Cu2B2Se3S (C2, No. 5) / r2SCAN / √⟨u_a²⟩ of Cu at 298 K 0.104 Å / r.m.s. amplitude of vibration of copper parallel to the b axis at 298 K 0.097 Å / u_rms,∥c(Cu, 298 K) 0.103 Å / √⟨u_a²⟩ of B at 298 K 0.079 Å / r.m.s. amplitude of vibration of boron parallel to the b axis at 298 K 0.081 Å / u_rms,∥c(B, 298 K) 0.080 Å
Li7SbO6 (R3, No. 146) / r2SCAN / u_rms,∥c(Li, 298 K) 0.110 Å / root mean square atomic displacement (Li, ⊥ c, 298 K) 0.104 Å / u_rms,∥c(Sb, 298 K) 0.056 Å / root mean square atomic displacement (Sb, ⊥ c, 298 K) 0.059 Å / u_rms,∥c(O, 298 K) 0.081 Å / root mean square atomic displacement (O, ⊥ c, 298 K) 0.079 Å
Ba2HfZrN4 (P4mm, No. 99) / r2SCAN / u_rms,∥c(Ba, 298 K) 0.092 Å / root mean square atomic displacement (Ba, ⊥ c, 298 K) 0.095 Å / u_rms,∥c(Hf, 298 K) 0.064 Å / root mean square atomic displacement (Hf, ⊥ c, 298 K) 0.060 Å / u_rms,∥c(Zr, 298 K) 0.065 Å / root mean square atomic displacement (Zr, ⊥ c, 298 K) 0.061 Å
YPtGa (Pnma) / r2SCAN / √⟨u_a²⟩ of Ga at 298 K 0.105 Å / r.m.s. amplitude of vibration of gallium parallel to the b axis at 298 K 0.081 Å / u_rms,∥c(Ga, 298 K) 0.082 Å
Ba2CoF6 (Cmce, No. 64) / r2SCAN+U / √⟨u_a²⟩ of F at 298 K 0.122 Å / r.m.s. amplitude of vibration of fluorine parallel to the b axis at 298 K 0.117 Å / u_rms,∥c(F, 298 K) 0.114 Å
Ba2SrBi2 (Cmc21, No. 36) / r2SCAN+rVV10 / √⟨u_a²⟩ of Bi at 298 K 0.120 Å / r.m.s. amplitude of vibration of bismuth parallel to the b axis at 298 K 0.137 Å / u_rms,∥c(Bi, 298 K) 0.180 Å
suolunite (Ca2Si2O5(OH)2·H2O) / r2SCAN / √⟨u_a²⟩ of Si at 298 K 0.074 Å / r.m.s. amplitude of vibration of silicon parallel to the b axis at 298 K 0.074 Å / u_rms,∥c(Si, 298 K) 0.074 Å / √⟨u_a²⟩ of O at 298 K 0.107 Å / r.m.s. amplitude of vibration of oxygen parallel to the b axis at 298 K 0.101 Å / u_rms,∥c(O, 298 K) 0.095 Å
chromium disulfide (R3m, No. 160) / r2SCAN+rVV10 / u_rms,∥c(Cr, 298 K) 0.089 Å / root mean square atomic displacement (Cr, ⊥ c, 298 K) 0.068 Å / u_rms,∥c(S, 298 K) 0.090 Å / root mean square atomic displacement (S, ⊥ c, 298 K) 0.080 Å
CuHg2AlTe4 (Pmn21, No. 31) / r2SCAN+rVV10 / √⟨u_a²⟩ of Cu at 298 K 0.151 Å / r.m.s. amplitude of vibration of copper parallel to the b axis at 298 K 0.143 Å / u_rms,∥c(Cu, 298 K) 0.141 Å / √⟨u_a²⟩ of Hg at 298 K 0.172 Å / r.m.s. amplitude of vibration of mercury parallel to the b axis at 298 K 0.172 Å / u_rms,∥c(Hg, 298 K) 0.166 Å
GaGeO3 (P-31m) / r2SCAN / u_rms,∥c(Ga, 298 K) 0.080 Å / root mean square atomic displacement (Ga, ⊥ c, 298 K) 0.059 Å / u_rms,∥c(Ge, 298 K) 0.058 Å / root mean square atomic displacement (Ge, ⊥ c, 298 K) 0.062 Å / u_rms,∥c(O, 298 K) 0.084 Å / root mean square atomic displacement (O, ⊥ c, 298 K) 0.069 Å
perovskite strontium cerate / r2SCAN / √⟨u_a²⟩ of O at 298 K 0.104 Å / r.m.s. amplitude of vibration of oxygen parallel to the b axis at 298 K 0.113 Å / u_rms,∥c(O, 298 K) 0.103 Å
ThB4O8 (C2/c, No. 15) / r2SCAN / √⟨u_a²⟩ of O at 298 K 0.066 Å / r.m.s. amplitude of vibration of oxygen parallel to the b axis at 298 K 0.066 Å / u_rms,∥c(O, 298 K) 0.066 Å
mullite-type GdMn2O5 / r2SCAN+U / √⟨u_a²⟩ of O at 298 K 0.078 Å / r.m.s. amplitude of vibration of oxygen parallel to the b axis at 298 K 0.071 Å / u_rms,∥c(O, 298 K) 0.065 Å
1T-platinum ditelluride / r2SCAN+rVV10 / u_rms,∥c(Pt, 298 K) 0.096 Å / root mean square atomic displacement (Pt, ⊥ c, 298 K) 0.072 Å / u_rms,∥c(Te, 298 K) 0.097 Å / root mean square atomic displacement (Te, ⊥ c, 298 K) 0.082 Å
CaSO4·2H2O (C2/c) / r2SCAN+rVV10 / √⟨u_a²⟩ of Ca at 298 K 0.090 Å / r.m.s. amplitude of vibration of calcium parallel to the b axis at 298 K 0.107 Å / u_rms,∥c(Ca, 298 K) 0.100 Å / √⟨u_a²⟩ of H at 298 K 0.224 Å / r.m.s. amplitude of vibration of hydrogen parallel to the b axis at 298 K 0.167 Å / u_rms,∥c(H, 298 K) 0.177 Å
Hg3CdTe4 (Pmn21, No. 31) / r2SCAN+rVV10 / √⟨u_a²⟩ of Hg at 298 K 0.220 Å / r.m.s. amplitude of vibration of mercury parallel to the b axis at 298 K 0.224 Å / u_rms,∥c(Hg, 298 K) 0.224 Å / √⟨u_a²⟩ of Cd at 298 K 0.177 Å / r.m.s. amplitude of vibration of cadmium parallel to the b axis at 298 K 0.183 Å / u_rms,∥c(Cd, 298 K) 0.182 Å
KH4F5 (I41/a, No. 88) / r2SCAN / u_rms,∥c(K, 298 K) 0.171 Å / root mean square atomic displacement (K, ⊥ c, 298 K) 0.180 Å / u_rms,∥c(H, 298 K) 0.221 Å / root mean square atomic displacement (H, ⊥ c, 298 K) 0.216 Å / u_rms,∥c(F, 298 K) 0.210 Å / root mean square atomic displacement (F, ⊥ c, 298 K) 0.215 Å
Rb2SnO2 (P212121, No. 19) / r2SCAN / √⟨u_a²⟩ of Rb at 298 K 0.163 Å / r.m.s. amplitude of vibration of rubidium parallel to the b axis at 298 K 0.151 Å / u_rms,∥c(Rb, 298 K) 0.149 Å / √⟨u_a²⟩ of Sn at 298 K 0.115 Å / r.m.s. amplitude of vibration of tin parallel to the b axis at 298 K 0.119 Å / u_rms,∥c(Sn, 298 K) 0.118 Å
dicalcium ruthenate (P21/c, No. 14) / r2SCAN / √⟨u_a²⟩ of Ca at 298 K 0.082 Å / r.m.s. amplitude of vibration of calcium parallel to the b axis at 298 K 0.102 Å / u_rms,∥c(Ca, 298 K) 0.110 Å / √⟨u_a²⟩ of Ru at 298 K 0.062 Å / r.m.s. amplitude of vibration of ruthenium parallel to the b axis at 298 K 0.057 Å / u_rms,∥c(Ru, 298 K) 0.061 Å
Zn2TeSe (P-4m2, No. 115) / r2SCAN+rVV10 / u_rms,∥c(Zn, 298 K) 0.119 Å / root mean square atomic displacement (Zn, ⊥ c, 298 K) 0.120 Å / u_rms,∥c(Te, 298 K) 0.101 Å / root mean square atomic displacement (Te, ⊥ c, 298 K) 0.102 Å / u_rms,∥c(Se, 298 K) 0.103 Å / root mean square atomic displacement (Se, ⊥ c, 298 K) 0.101 Å
La6MnGe2S14 (P3, No. 143) / r2SCAN / u_rms,∥c(S, 298 K) 0.094 Å / root mean square atomic displacement (S, ⊥ c, 298 K) 0.095 Å
Ca2AgCuF8 (P-1, No. 2) / r2SCAN / √⟨u_a²⟩ of Ag at 298 K 0.101 Å / r.m.s. amplitude of vibration of silver parallel to the b axis at 298 K 0.092 Å / u_rms,∥c(Ag, 298 K) 0.104 Å / √⟨u_a²⟩ of Ca at 298 K 0.088 Å / r.m.s. amplitude of vibration of calcium parallel to the b axis at 298 K 0.092 Å / u_rms,∥c(Ca, 298 K) 0.087 Å
Bi2Sn2Te5 (P-3m1) / r2SCAN+rVV10 / u_rms,∥c(Bi, 298 K) 0.132 Å / root mean square atomic displacement (Bi, ⊥ c, 298 K) 0.115 Å / u_rms,∥c(Sn, 298 K) 0.128 Å / root mean square atomic displacement (Sn, ⊥ c, 298 K) 0.118 Å / u_rms,∥c(Te, 298 K) 0.111 Å / root mean square atomic displacement (Te, ⊥ c, 298 K) 0.101 Å
β-NaFeO2-type lithium thioindate / r2SCAN / √⟨u_a²⟩ of S at 298 K 0.116 Å / r.m.s. amplitude of vibration of sulfur parallel to the b axis at 298 K 0.115 Å / u_rms,∥c(S, 298 K) 0.115 Å
Rb4MgF6 (R-3c, No. 167) / r2SCAN / u_rms,∥c(Rb, 298 K) 0.134 Å / root mean square atomic displacement (Rb, ⊥ c, 298 K) 0.140 Å / u_rms,∥c(Mg, 298 K) 0.096 Å / root mean square atomic displacement (Mg, ⊥ c, 298 K) 0.105 Å / u_rms,∥c(F, 298 K) 0.123 Å / root mean square atomic displacement (F, ⊥ c, 298 K) 0.129 Å
Ag2ZnIn2S5 (Cm) / r2SCAN / √⟨u_a²⟩ of Ag at 298 K 0.170 Å / r.m.s. amplitude of vibration of silver parallel to the b axis at 298 K 0.199 Å / u_rms,∥c(Ag, 298 K) 0.168 Å / √⟨u_a²⟩ of Zn at 298 K 0.120 Å / r.m.s. amplitude of vibration of zinc parallel to the b axis at 298 K 0.126 Å / u_rms,∥c(Zn, 298 K) 0.127 Å
NaErS2 (R-3m, No. 166) / r2SCAN / u_rms,∥c(Na, 298 K) 0.119 Å / root mean square atomic displacement (Na, ⊥ c, 298 K) 0.132 Å / u_rms,∥c(Er, 298 K) 0.095 Å / root mean square atomic displacement (Er, ⊥ c, 298 K) 0.077 Å / u_rms,∥c(S, 298 K) 0.091 Å / root mean square atomic displacement (S, ⊥ c, 298 K) 0.085 Å
SrMn(PO4)2 (P-3, No. 147) / r2SCAN+U / u_rms,∥c(Sr, 298 K) 0.099 Å / root mean square atomic displacement (Sr, ⊥ c, 298 K) 0.108 Å / u_rms,∥c(Mn, 298 K) 0.073 Å / root mean square atomic displacement (Mn, ⊥ c, 298 K) 0.058 Å / u_rms,∥c(P, 298 K) 0.076 Å / root mean square atomic displacement (P, ⊥ c, 298 K) 0.063 Å
SrIn2Se4 (Cccm, No. 66) / r2SCAN+rVV10 / √⟨u_a²⟩ of Sr at 298 K 0.140 Å / r.m.s. amplitude of vibration of strontium parallel to the b axis at 298 K 0.121 Å / u_rms,∥c(Sr, 298 K) 0.112 Å / √⟨u_a²⟩ of In at 298 K 0.092 Å / r.m.s. amplitude of vibration of indium parallel to the b axis at 298 K 0.130 Å / u_rms,∥c(In, 298 K) 0.130 Å
stannite Cu2HgSnSe4 / r2SCAN / u_rms,∥c(Cu, 298 K) 0.151 Å / root mean square atomic displacement (Cu, ⊥ c, 298 K) 0.139 Å / u_rms,∥c(Hg, 298 K) 0.152 Å / root mean square atomic displacement (Hg, ⊥ c, 298 K) 0.156 Å / u_rms,∥c(Sn, 298 K) 0.103 Å / root mean square atomic displacement (Sn, ⊥ c, 298 K) 0.105 Å
YSi3N5 (P212121, No. 19) / r2SCAN / √⟨u_a²⟩ of Y at 298 K 0.078 Å / r.m.s. amplitude of vibration of yttrium parallel to the b axis at 298 K 0.073 Å / u_rms,∥c(Y, 298 K) 0.072 Å / √⟨u_a²⟩ of Si at 298 K 0.053 Å / r.m.s. amplitude of vibration of silicon parallel to the b axis at 298 K 0.053 Å / u_rms,∥c(Si, 298 K) 0.056 Å
HfSeS (P21/m) / r2SCAN+rVV10 / √⟨u_a²⟩ of Hf at 298 K 0.080 Å / r.m.s. amplitude of vibration of hafnium parallel to the b axis at 298 K 0.077 Å / u_rms,∥c(Hf, 298 K) 0.114 Å / √⟨u_a²⟩ of Se at 298 K 0.088 Å / r.m.s. amplitude of vibration of selenium parallel to the b axis at 298 K 0.083 Å / u_rms,∥c(Se, 298 K) 0.091 Å